1. monoclinic Ba2AgAuO4 (C2/m, monoclinic): CAM-B3LYP ΘD (elastic) 239.8 K
2. rhombohedral K3SbSe3 (R3m, rhombohedral): DFT-PBEsol ΘD (elastic) 145.9 K
3. Sr2CaPbTe4 (P2/m): DFT-PBEsol ΘD (elastic) 203.2 K
4. Li2ZnSnS4 (I-42m): vdW-DF-C09 ΘD (elastic) 293.8 K
5. MgGa2 (P6/mmm): DFT-PBEsol ΘD (elastic) 195.8 K
6. rhombohedral PdAuCu2 (R3m, rhombohedral): DFT-PBEsol ΘD (elastic) 278.9 K
7. rhombohedral BeZn4S4Se (R3m, rhombohedral): DFT-PBEsol ΘD (elastic) 361.1 K
8. monoclinic Sc2AlN3 (C2/m, monoclinic): DFT-PBEsol ΘD (elastic) 933.9 K
9. monoclinic Si2GeGa (Cm, monoclinic): DFT-HSE06 ΘD (elastic) 391.7 K
10. trigonal SrCa2P2 (P-3m1, trigonal): DFT-PBEsol ΘD (elastic) 322.0 K
11. rhombohedral HgBe2S2Se (R3m, rhombohedral): HISS+SOC ΘD (elastic) 341.4 K
12. rhombohedral Y2BiTe (R-3m, rhombohedral): DFT-PBEsol ΘD (elastic) 229.8 K
13. monoclinic ScYTa2O8 (P2, monoclinic): DFT-PBEsol ΘD (elastic) 378.8 K
14. trigonal Sr3S2Se (P-3m1, trigonal): DFT-PBEsol ΘD (elastic) 309.3 K
15. Ba3SiS5 (I4/mcm): DFT-PBEsol ΘD (elastic) 275.3 K
16. tetragonal Y2PtZn (P4/mmm, tetragonal): DFT-PBEsol ΘD (elastic) 257.2 K
17. monoclinic Sc6Sb2PS3 (C2/m, monoclinic): DFT-PBEsol ΘD (elastic) 422.9 K
18. cubic SrPbAlNbO6 (F-43m, cubic): SevenNet-l3i5 (machine-learned potential) ΘD (elastic) 507.2 K
19. rhombohedral NiAgAl2 (R3m, rhombohedral): DFT-PBEsol ΘD (elastic) 360.8 K
20. Mg2CdZnSe4 (P-42m): DFT-PBEsol ΘD (elastic) 226.1 K
21. tetragonal BaLu2ZnSe5 (I4/mcm, tetragonal): DFT-PBEsol ΘD (elastic) 228.9 K
22. monoclinic AlInSi2O7 (C2, monoclinic): DFT (LDA) ΘD (elastic) 616.5 K
23. orthorhombic ordered In0.6Ga0.4P (Imm2, orthorhombic): PET-MAD-S 1.6 (machine-learned potential) ΘD (elastic) 334.7 K
24. TiVW (I4mm): DFT-PBEsol ΘD (elastic) 273.9 K